When ScAgSe$_{2}$ [I4$_{1}$/amd] is calculated with DFT-PBE (remark: doubtful: the gap is so narrow that the bands may be inverted), the m$_{h}$* (harmonic average over directions) is 0.450 m₀.